DFT results

monoclinic LiCsTeBr4Cl2 (C2) by BLYP+D3(BJ) -> alloy formation enthalpy from the P312 parent compounds CsLiTeCl6 and CsLiTeBr6 -5.366 meV atom⁻¹